| Crystal | Symmetry | Case | Functional | Remark | Result |
|---|---|---|---|---|---|
| cubic Dy₂O₃ | - | O-site F | DD-RSH-CAM | further charges may be stable | ZPL position for hole capture by a center of charge 0 6.00 eV; Franck–Condon relaxation energy on hole trapping by the 0 charge state 1.29 eV; mean phonon energy ħω for hole capture at q = 0 49 meV; lower limit on the Huang–Rhys factor for hole capture by a center of charge 0 26.2; classical hole capture barrier (q = 0) 4.31 eV; emission peak energy for radiative hole capture in charge state 0 4.71 eV |
| 4H-SiC | - | interstitial O atom paired with a C-on-Si antisite defect | hybrid DFT (HSE06) | C_Si–O_i can rearrange into a lower defect; shallow levels aren't counted | minimum stable charge 0 e |
| BiAlS₃(102̄) slab | P2₁/c | S termination above Bi, from the bulk band edges | r2SCAN+rVV10 | - | conduction band minimum below the vacuum level 3.41 eV |
| Co₀.₅Mg₀.₅CrO₄ | Cmcm | random mixed crystal | r2SCAN+U | - | alloy mixing energy E_mix 0.1 meV atom⁻¹; ΔH_mix/[x(1 − x)] 0.003 eV per shared site; net spin magnetic moment per atom 0.00 μ_B/atom; volumetric mass density 3.65 g/cm3; relative volume of mixing ΔV_mix/V_Vegard -0.1 % |
| WSe₂ | P6̄m2 | - | r2SCAN+rVV10 | - | E_exf per unit area 14.6 meV/Å²; energy cost per atom of exfoliating a layer 46 meV atom⁻¹; exfoliation energy for a more favorable stacking order 22.5 meV/Å²; single-layer ionisation potential 5.35 eV |
| Nb | Im3̄m | W as a dilute alloying solute | DFT (r2SCAN) | it replaces Nb | solution energy E_sol (elemental solute reference) -0.04 eV; ΔH_soln (at solute saturation) 0.08 eV; volume change of the host lattice -2.6 Å³ per solute atom; strongest impurity–vacancy binding energy (vacancy on a neighbouring site) 0.09 eV |
| BaAgSeF(100) slab | P4/nmm | BaAgSeF termination above BaAgSeF | DFT (r2SCAN) | - | energy of filled surface states above the top of the valence band 0.31 eV; directionally averaged tensile surface stress -0.2 N/m |
| Ga₅P₃Se₃ | Pmm2 | missing Se atom, site 1b at 0 0.5 0.26 | hybrid DFT (HSE06) | - | (2+/0) thermodynamic transition level above the valence band edge 0.02 eV; (2+/0) thermodynamic transition level below the conduction band edge 1.57 eV; (0/-) thermodynamic transition level above the valence band edge 1.08 eV; (0/-) thermodynamic transition level below the conduction band edge 0.51 eV; (-/2-) thermodynamic transition level above the valence band edge 1.48 eV; (-/2-) thermodynamic transition level below the conduction band edge 0.11 eV |
| α-HfW₂O₈ | - | Hf-site vanadium | hybrid DFT (HSE06) | - | (+/0) thermodynamic transition level above the valence band edge 1.72 eV; (+/0) thermodynamic transition level below the conduction band edge 3.71 eV; (0/-) thermodynamic transition level above the valence band edge 2.75 eV; (0/-) thermodynamic transition level below the conduction band edge 2.69 eV; (-/2-) thermodynamic transition level above the valence band edge 4.70 eV; (-/2-) thermodynamic transition level below the conduction band edge 0.74 eV |
| In₂Bi(0001) slab | P6₃/mmc | half a layer of In termination above InBi | r2SCAN+rVV10 | - | surface energy γ 0.50 J/m² |
| Nd₃Si₂S₈Br(201̄) slab | C2/c | S termination above S, S and S, from the bulk band edges | DFT (r2SCAN) | 4f levels left out | conduction band minimum below the vacuum level 3.69 eV |
| zinc-blende GaAs | F-43m | Mg on Ga's site | hybrid DFT (HSE06) | shallow levels aren't counted | q (only stable state) -1 e |
| Sr₂Zn₂O₂SeS | P3m1 | Zn-site Fe, site 1c at 2/3 1/3 0.26, in the growth that favours it most | r2SCAN with HSE06 band edges | - | defect formation energy at the valence band maximum (q = +1) -0.72 eV; defect formation energy at the valence band maximum (q = 0) 0.45 eV; defect formation energy at the valence band maximum (q = -1) 3.46 eV |
| BiSnSbO₆ | P312 | Sb-site W | r2SCAN with HSE06 band edges | further charges may be stable | no. of unpaired electrons for defect charge +1 0.00; no. of unpaired electrons for defect charge 0 1 |
| ordered In₀.₂₅Al₀.₇₅Sb | P4̄3m | Sb-on-Al antisite defect, in the growth that favours it most | r2SCAN+rVV10 with HSE06 band edges | - | defect formation energy at the valence band maximum (q = +2) 0.36 eV; defect formation energy at the valence band maximum (q = +1) 0.77 eV; defect formation energy at the valence band maximum (q = 0) 1.57 eV; defect formation energy at the valence band maximum (q = -1) 3.13 eV; defect formation energy at the valence band maximum (q = -2) 4.80 eV |
| 2H-AlN | - | Al-site Mg paired with N-site C | hybrid DFT (HSE06) | C_N–Mg_Al(+4) can rearrange into a lower defect; C_N–Mg_Al(+4) may not be converged; C_N(+4) may not be converged | binding energy Eb for (C_N–Mg_Al)[4+] formed from C_N[4+] + Mg_Al[0] (energy cost of separating the pair) 2.98 eV |
| ordered Mg₀.₇₅Hg₀.₂₅Se(210) slab | P4̄3m | Hg (out of MgHg) termination above Se, half a layer of Mg and Se, from the bulk band edges | hybrid DFT (HSE06) | - | conduction band minimum below the vacuum level 4.07 eV |
| α-WSi₂ | - | Zn as a dilute alloying solute | DFT (r2SCAN) | it replaces Si | ΔH_soln (at solute saturation) 0.45 eV; volume change of the host lattice 1.9 Å³ per solute atom |
| Be2Ge2AsP3 | C2 | (11-1) surface, ending in P over BeGe, from the bulk band edges | DFT (r2SCAN) | - | conduction band minimum below the vacuum level 4.45 eV |
| C15 GdMg₂ | - | neutral missing Mg atom, Mg-rich | DFT (r2SCAN) | - | E_f 1.26 eV |
| Zr₄CuP(001) slab | P4/mcc | 4 Zr termination above CuP | DFT (r2SCAN) | - | vacuum work function 3.94 eV |
| DyAl₃Cl₁₂ | P3₁12 | missing Cl atom, site 6c at 0.01 0.18 0.51 | r2SCAN+rVV10 with HSE06 band edges | - | ZPL position for hole capture by a center of charge 0 3.60 eV; Franck–Condon relaxation energy on hole trapping by the 0 charge state 1.73 eV; emission peak energy for radiative hole capture in charge state 0 1.87 eV; luminescence band width at 300 K for capture of a hole by the defect with charge 0 0.74 eV |
| ordered Hf₀.₅Zr₀.₅O₂ | Pc | Hf-site W paired with Hf-site La, an ordered alloy | PBE0 | - | metastable (2-/3-) thermodynamic transition level above the valence band edge 5.42 eV |
| RbSbS2 | P-1 | Cr on Sb's site, site 2i at 0.28 0.99 0.59 | r2SCAN+rVV10 with HSE06 band edges | further charges may be stable | luminescence band width at 300 K for capture of a hole by the defect with charge -1 0.43 eV |
| CuBO₂ | I4̄2d | O-site F | hybrid DFT (HSE06) | further charges may be stable | (+/-) thermodynamic transition level above the valence band edge 2.38 eV; (+/-) thermodynamic transition level below the conduction band edge 0.53 eV |
| Mn₂CoAl | F4̄3m | S as a dilute alloying solute | DFT (r2SCAN) | it replaces Al; with a chemical potential of -0.56 eV for the replaced atom | solution energy E_sol (elemental solute reference) 0.90 eV |
| SnPO₃F(010) slab | P2₁/c | OF termination above Sn | r2SCAN+rVV10 | - | Δz of surface O (positive away from the slab center) -0.03 Å; Δz of surface F (positive away from the slab center) 0.09 Å |
| diamond-cubic Ge | - | interstitial Sb diffusion, q = +1 | DFT (r2SCAN) | - | 3D migration barrier 0.80 eV |
| double perovskite NaCa₂IO₆ | - | O self-interstitial | hybrid DFT (HSE06) | - | (2+/+) thermodynamic transition level above the valence band edge 0.65 eV; (2+/+) thermodynamic transition level below the conduction band edge 4.24 eV; (+/0) thermodynamic transition level above the valence band edge 1.20 eV; (+/0) thermodynamic transition level below the conduction band edge 3.69 eV; (0/2-) thermodynamic transition level above the valence band edge 4.12 eV; (0/2-) thermodynamic transition level below the conduction band edge 0.77 eV |
| Sr₄RuO₆(101̄1) slab | R3̄c | Sr termination above O and, on the other side, O termination above 2 Sr | DFT (r2SCAN) | - | γ_avg 1.14 J/m²; average tensile surface stress (τ11 + τ22)/2 0.6 N/m |
| K₂Ca₆Si₄O₁₅ | P2/c | Ca-site Li, site 2e at 0 0.7 0.25 | hybrid DFT (HSE06) | further charges may be stable | (0/-) thermodynamic transition level above the valence band edge 0.66 eV; (0/-) thermodynamic transition level below the conduction band edge 6.00 eV |
| BaZn₃Sn₄O₁₂ | Im3̄ | missing O atom | DD-RSH-CAM | further charges may be stable | (2+/+) thermodynamic transition level above the valence band edge 3.58 eV; (2+/+) thermodynamic transition level below the conduction band edge 0.52 eV; (+/0) thermodynamic transition level above the valence band edge 3.59 eV; (+/0) thermodynamic transition level below the conduction band edge 0.51 eV |